Simulation summary

TASK run on SO2 (space group Aea2) finished: calculated difference between the minimum direct gap and the fundamental gap with the TASK functional = 0.76 eV
TASK run on Zn5Si2O10 (space group C2221, No. 20) finished: calculated difference between the minimum direct gap and the fundamental gap with the TASK functional = 0.03 eV